Simulation summary

At the OFR2 level, MnFe$_{5}$Ga$_{4}$ (P4/mmm, #123) shows a magnetization M of 0.46 μB per atom.